Computed values

We ran DFT-r2SCAN on Ba2MgSeO6 [Fm-3m] and found that its average on-site force constant of Ba is 155 N/m, its average on-site force constant of Mg is 96 N/m, its average on-site force constant of Se is 560 N/m and its average on-site force constant of O is 175 N/m. When AgSbF6 [R-3] is calculated with DFT-r2SCAN, the average on-site force constant of Ag is 54 N/m, the average on-site force constant of Sb is 796 N/m and the average on-site force constant of F is 152 N/m. When MgAl2Te3Se [P1] is calculated with r2SCAN+rVV10, the average on-site force constant of Mg is 82 N/m, the average on-site force constant of Al is 145 N/m, the average on-site force constant of Te is 111 N/m and the average on-site force constant of Se is 119 N/m. When RbGd3F10 [P63mc] is calculated with DFT-r2SCAN, the average on-site force constant of Rb is 33 N/m, the average on-site force constant of Gd is 269 N/m and the average on-site force constant of F is 95 N/m. When Ga2GeS [I-42d] is calculated with DFT-r2SCAN, the average on-site force constant of Ga is 136 N/m, the average on-site force constant of Ge is 193 N/m and the average on-site force constant of S is 115 N/m. When InGaSeS [P-3m1] is calculated with r2SCAN+rVV10, the average on-site force constant of In is 154 N/m, the average on-site force constant of Ga is 140 N/m, the average on-site force constant of Se is 123 N/m and the average on-site force constant of S is 133 N/m. We ran DFT-r2SCAN on M-type lutetium tantalate [C2/c] and found that its average on-site force constant of Lu is 217 N/m, its average on-site force constant of Ta is 619 N/m and its average on-site force constant of O is 239 N/m. When Sr2Cu2CoO2Se2 [I4/mmm] is calculated with DFT-r2SCAN, the average on-site force constant of Sr is 103 N/m, the average on-site force constant of Cu is 35 N/m, the average on-site force constant of Co is 147 N/m, the average on-site force constant of O is 128 N/m and the average on-site force constant of Se is 100 N/m.